- (110)-oriented aluminum antimonide surface: r²SCAN+rVV10 VBM depth below vacuum 5.09 eV [measured: ionisation energy 5.22 eV (single crystal, (110) face, 2e+17 carriers per cm³, 300 K, p-type, photoemission threshold)]
- SnGeO3 in R-3: hybrid DFT (HSE06) computed energy band gap 3.29 eV